First-principles data

Calculations on an ordered monolayer of the aminosilane C12H29NSi (O-H* + R-SiMe2(NMe2) → O-SiMe2R* + HNMe2, R = octyl) on 4H-SiC(0001) surface with 1 ML OH (one per outermost Si atom) (3.05 molecules/nm², 1 per cell) with rev-vdW-DF2 (remark: not checked against measurements; on the hexagonally stacked one of this polytype's two terraces) yield a ΔE_rxn per molecule (vs uncoated surface + gas, negative if favourable) of -0.65 eV and a ΔE_rxn per unit area (vs uncoated surface + gas, negative if exothermic) of -2.0 eV/nm².

With rev-vdW-DF2, we obtain for an ordered monolayer of the alkyne C6H10 (Si-H* + R-C≡CH → Si-CH=CHR*, R = butyl) on Si(110) with a full monolayer of atomic H in atop positions (4.79 molecules/nm², 2 per cell) (remark: not checked against measurements) a ΔE_rxn per molecule (vs uncoated surface + gas, negative if favourable) of -2.25 eV and a ΔE_rxn per unit area (vs uncoated surface + gas, negative if exothermic) of -10.8 eV/nm².

Calculations on an ordered monolayer of the carboxylic acid C12H24O3 (R-COOH → RCOO* + H*, R = 11-hydroxyundecyl, H* on a surface anion) on clean rutile SnO2(110) (4.66 molecules/nm², 2 per cell) with BEEF-vdW on rev-vdW-DF2 geometries (remark: not checked against measurements; sensitive to the slab's thickness; not every molecule is bonded to the surface; protons moved, so the layer isn't quite the equation's product) yield a ΔE_rxn per molecule (vs uncoated surface + gas, negative if favourable) of -2.21 eV.

Calculations on an ordered monolayer of the aminosilane C10H17NSi (O-H* + R-SiMe2(NMe2) → O-SiMe2R* + HNMe2, R = phenyl) on hydroxylated monoclinic ZrO2(-111), with 4.5 bridging OH per nm² (2.25 molecules per nm², 1 per cell) with r2SCAN+rVV10 on rev-vdW-DF2 geometries (remark: not checked against measurements) yield a ΔE_rxn per molecule (vs uncoated surface + gas, negative if favourable) of -1.34 eV.

With BEEF-vdW on rev-vdW-DF2 geometries, we obtain for an ordered monolayer of the carboxylic acid C7HF5O2 (R-COOH → RCOO* + H*, R = pentafluorophenyl, H* on a surface anion) on adsorbate-free monoclinic HfO2(-111) surface (3.44 molecules/nm², 3 per cell) (remark: not checked against measurements) a ΔE_rxn per molecule (vs uncoated surface + gas, negative if favourable) of -2.42 eV.

Calculations on an ordered monolayer of the amine C4H11N (R-NH2 → RNH2*, R = butyl) on pristine (110) face of RuAl (3.99 molecules/nm², 1 per cell) with r2SCAN+rVV10 on rev-vdW-DF2 geometries (remark: not checked against measurements; r2SCAN+rVV10's magnetism here may be an artefact) yield a ΔE_rxn per molecule (vs uncoated surface + gas, negative if favourable) of -1.39 eV and a work function Φ of the uncoated substrate of 4.81 eV.

Calculations on an ordered monolayer of the amine C12H27N (R-NH2 → RNH2*, R = dodecyl) on bare AlN(10-10) (3.24 molecules per nm², 1 per cell) with BEEF-vdW on rev-vdW-DF2 geometries (remark: not checked against measurements; protons moved, so the layer isn't quite the equation's product) yield a ΔE_rxn per molecule (vs uncoated surface + gas, negative if favourable) of -3.00 eV.

Calculations on an ordered monolayer of the amine C12H27N (R-NH2 → RNH2*, R = dodecyl) on bare wurtzite ZnO(10-10) (2.98 molecules per nm², 1 per cell) with optB88-vdW on rev-vdW-DF2 geometries (remark: not checked against measurements) yield a ΔE_rxn per molecule (vs uncoated surface + gas, negative if favourable) of -2.86 eV.

With BEEF-vdW on rev-vdW-DF2 geometries, we obtain for an ordered monolayer of the amine C10H6F17N (R-NH2 → RNH2*, R = 1H,1H,2H,2H-perfluorodecyl) on bare Rh(111) surface (2.68 molecules/nm², 1 per cell) (remark: not checked against measurements) a ΔE_rxn per molecule (vs uncoated surface + gas, negative if favourable) of -1.66 eV and a work function Φ of the uncoated substrate of 5.36 eV.

With optB88-vdW on rev-vdW-DF2 geometries, we obtain for an ordered monolayer of the thiol C6H5F9S (R-SH → RS* + ½ H2, R = 1H,1H,2H,2H-perfluorohexyl) on bare Au(111) (2.75 molecules per nm², 1 per cell) (remark: not checked against measurements; without the metal adatoms that real thiolates bind; without the herringbone reconstruction) a ΔE_rxn per molecule (vs uncoated surface + gas, negative if favourable) of -1.22 eV.

With rev-vdW-DF2, we obtain for an ordered monolayer of the amine C8H19N (R-NH2 → RNH2*, R = octyl) on clean rutile GeO2(110) (3.74 molecules/nm², 2 per cell) (remark: not checked against measurements; sensitive to the slab's thickness) a ΔE_rxn per molecule (vs uncoated surface + gas, negative if favourable) of -2.12 eV and a ΔE_rxn per unit area (vs uncoated surface + gas, negative if exothermic) of -7.9 eV/nm².

With optB88-vdW on rev-vdW-DF2 geometries, we obtain for an ordered monolayer of the carboxylic acid C9H18O2 (R-COOH → RCOO* + H*, R = octyl, H* on a surface anion) on bare GaN(10-10) (3.04 molecules per nm², 1 per cell) (remark: not checked against measurements) a ΔE_rxn per molecule (vs uncoated surface + gas, negative if favourable) of -4.36 eV.

With rev-vdW-DF2, we obtain for an ordered monolayer of the thiol C7H8S (R-SH → RS* + ½ H2, R = benzyl) on bare Ta(110) surface (4.35 molecules/nm², 2 per cell) (remark: not checked against measurements; a packing with broken molecules is lower, so the layer may not last) a ΔE_rxn per molecule (vs uncoated surface + gas, negative if favourable) of -3.07 eV and a ΔE_rxn per unit area (vs uncoated surface + gas, negative if exothermic) of -13.3 eV/nm².

Calculations on an ordered monolayer of the thiol C6H5F9S (R-SH → RS* + ½ H2, R = 1H,1H,2H,2H-perfluorohexyl) on pristine (110) face of NiAl (2.89 molecules/nm², 1 per cell) with BEEF-vdW on rev-vdW-DF2 geometries (remark: not checked against measurements) yield a ΔE_rxn per molecule (vs uncoated surface + gas, negative if favourable) of -1.27 eV and a work function Φ of the uncoated substrate of 4.91 eV.

With BEEF-vdW on rev-vdW-DF2 geometries, we obtain for an ordered monolayer of the carboxylic acid C13H26O2 (R-COOH → RCOO* + ½ H2, R = dodecyl) on bare β-Mo2N(001) (3.69 molecules per nm², 2 per cell) (remark: not checked against measurements; r2SCAN+rVV10's magnetism here may be an artefact; the uncoated surface has a lower, rebuilt form) a ΔE_rxn per molecule (vs uncoated surface + gas, negative if favourable) of -2.84 eV.

With r2SCAN+rVV10 on rev-vdW-DF2 geometries, we obtain for an ordered monolayer of the phosphonic acid C6H7O3P (R-PO(OH)2 → RPO3H* + ½ H2, R = phenyl) on bare Ir(111) (3.93 molecules per nm², 2 per cell) (remark: not checked against measurements; a thicker slab probably binds a little more strongly) a ΔE_rxn per molecule (vs uncoated surface + gas, negative if favourable) of -1.90 eV.

With optB88-vdW on rev-vdW-DF2 geometries, we obtain for an ordered monolayer of the phosphonic acid C11H25O4P (R-PO(OH)2 → RPO3H* + ½ H2, R = 11-hydroxyundecyl) on bare Pt(111) surface (3.75 molecules/nm², 1 per cell) (remark: not checked against measurements) a ΔE_rxn per molecule (vs uncoated surface + gas, negative if favourable) of -2.26 eV.

Calculations on an ordered monolayer of the amine C4H11N (R-NH2 → RNH2*, R = butyl) on bare Ag(111) surface (4.63 molecules/nm², 1 per cell) with optB88-vdW on rev-vdW-DF2 geometries (remark: not checked against measurements) yield a ΔE_rxn per molecule (vs uncoated surface + gas, negative if favourable) of -0.86 eV.

With rev-vdW-DF2, we obtain for an ordered monolayer of the carboxylic acid C7HF5O2 (R-COOH → RCOO* + ½ H2, R = pentafluorophenyl) on bare Co(0001) surface (2.72 molecules/nm², 1 per cell) (remark: not checked against measurements) a ΔE_rxn per molecule (vs uncoated surface + gas, negative if favourable) of -1.29 eV, a ΔE_rxn per unit area (vs uncoated surface + gas, negative if exothermic) of -3.5 eV/nm² and a work function Φ of the uncoated substrate of 5.23 eV.

Calculations on an ordered monolayer of the sulfonic acid C8H18O3S (R-SO3H → RSO3* + H*, R = octyl, H* on a surface anion) on pristine (110) face of RuO2 (2.55 molecules/nm², 1 per cell) with r2SCAN+rVV10 on rev-vdW-DF2 geometries (remark: not checked against measurements; r2SCAN+rVV10's magnetism here may be an artefact; without spin, though the layer may be magnetic) yield a ΔE_rxn per molecule (vs uncoated surface + gas, negative if favourable) of -3.96 eV.

With r2SCAN+rVV10 on rev-vdW-DF2 geometries, we obtain for an ordered monolayer of the amine C4H11N (R-NH2 → RNH2*, R = butyl) on pristine (100) face of MgO (3.79 molecules/nm², 1 per cell) (remark: not checked against measurements) a ΔE_rxn per molecule (vs uncoated surface + gas, negative if favourable) of -0.93 eV.

Calculations on an ordered monolayer of the phosphonic acid C11H23O3P (R-PO(OH)2 → RPO3H* + H*, R = undec-10-enyl, H* on a surface anion) on bare monoclinic WO3(001) (3.69 molecules per nm², 2 per cell) with BEEF-vdW on rev-vdW-DF2 geometries (remark: not checked against measurements; protons moved, so the layer isn't quite the equation's product) yield a ΔE_rxn per molecule (vs uncoated surface + gas, negative if favourable) of -2.02 eV.

Calculations on an ordered monolayer of the carboxylic acid C7HF5O2 (R-COOH → RCOO* + ½ H2, R = pentafluorophenyl) on bare Cu(100) surface (2.63 molecules/nm², 1 per cell) with BEEF-vdW on rev-vdW-DF2 geometries (remark: not checked against measurements) yield a ΔE_rxn per molecule (vs uncoated surface + gas, negative if favourable) of -1.04 eV and a work function Φ of the uncoated substrate of 4.74 eV.

With r2SCAN+rVV10 on rev-vdW-DF2 geometries, we obtain for an ordered monolayer of the amine C10H6F17N (R-NH2 → RNH2*, R = 1H,1H,2H,2H-perfluorodecyl) on bare WC(0001), ending in W (2.28 molecules/nm², 1 per cell) (remark: not checked against measurements) a ΔE_rxn per molecule (vs uncoated surface + gas, negative if favourable) of -2.16 eV and a work function Φ of the uncoated substrate of 5.15 eV.

With optB88-vdW on rev-vdW-DF2 geometries, we obtain for an ordered monolayer of the phosphonic acid C6H2F5O3P (R-PO(OH)2 → RPO3H* + ½ H2, R = pentafluorophenyl) on bare Mo(110) surface (3.58 molecules/nm², 2 per cell) (remark: not checked against measurements) a ΔE_rxn per molecule (vs uncoated surface + gas, negative if favourable) of -3.35 eV.

Calculations on an ordered monolayer of the phosphonic acid C4H11O3P (R-PO(OH)2 → RPO3H* + H*, R = butyl, H* on a surface anion) on bare (010) facet of the β polymorph of Ga2O3 (4.37 molecules/nm², 3 per cell) with optB88-vdW on rev-vdW-DF2 geometries (remark: not checked against measurements; the uncoated surface has a lower, rebuilt form; protons moved, so the layer isn't quite the equation's product) yield a ΔE_rxn per molecule (vs uncoated surface + gas, negative if favourable) of -3.78 eV.

With rev-vdW-DF2, we obtain for an ordered monolayer of the amine C8H19N (R-NH2 → RNH2*, R = octyl) on clean β-Mo2N-structure W2N(001), tetragonal phase (5.46 molecules/nm², 1 per cell) (remark: not checked against measurements; the uncoated surface has a lower, rebuilt form) a ΔE_rxn per molecule (vs uncoated surface + gas, negative if favourable) of -1.87 eV and a ΔE_rxn per unit area (vs uncoated surface + gas, negative if exothermic) of -10.2 eV/nm².

With rev-vdW-DF2, we obtain for an ordered monolayer of the carboxylic acid C8H8O2 (R-COOH → RCOO* + ½ H2, R = benzyl) on pristine (100) face of TiN (3.74 molecules/nm², 1 per cell) (remark: not checked against measurements) a ΔE_rxn per molecule (vs uncoated surface + gas, negative if favourable) of -2.62 eV, a ΔE_rxn per unit area (vs uncoated surface + gas, negative if exothermic) of -9.8 eV/nm² and a work function Φ of the uncoated substrate of 3.20 eV.

Calculations on an ordered monolayer of the thiol C8H18S (R-SH → RS* + ½ H2, R = octyl) on bare TiC(100) (3.57 molecules per nm², 1 per cell) with r2SCAN+rVV10 on rev-vdW-DF2 geometries (remark: not checked against measurements) yield a ΔE_rxn per molecule (vs uncoated surface + gas, negative if favourable) of -1.55 eV and a work function Φ of the uncoated substrate of 4.57 eV.

Calculations on an ordered monolayer of the carboxylic acid C5H10O2 (R-COOH → RCOO* + H*, R = butyl, H* on a surface anion) on clean rutile TiO2(110) (2.61 molecules/nm², 1 per cell) with rev-vdW-DF2 (remark: not checked against measurements; sensitive to the slab's thickness) yield a ΔE_rxn per molecule (vs uncoated surface + gas, negative if favourable) of -2.08 eV and a ΔE_rxn per unit area (vs uncoated surface + gas, negative if exothermic) of -5.4 eV/nm².

Calculations on an ordered monolayer of the phosphonic acid C6H7O3P (R-PO(OH)2 → RPO3H* + ½ H2, R = phenyl) on bare Al(111) (3.63 molecules per nm², 1 per cell) with r2SCAN+rVV10 on rev-vdW-DF2 geometries (remark: not checked against measurements; a thicker slab binds a little more weakly) yield a ΔE_rxn per molecule (vs uncoated surface + gas, negative if favourable) of -2.85 eV.

Calculations on an ordered monolayer of the phosphonic acid C8H19O3P (R-PO(OH)2 → RPO3H* + ½ H2, R = octyl) on bare Ti(0001) surface (3.37 molecules/nm², 1 per cell) with r2SCAN+rVV10 on rev-vdW-DF2 geometries (remark: not checked against measurements; r2SCAN+rVV10's magnetism here may be an artefact; a packing that reacted further is lower, so the layer may not last; without spin, though the layer may be magnetic) yield a ΔE_rxn per molecule (vs uncoated surface + gas, negative if favourable) of -4.78 eV.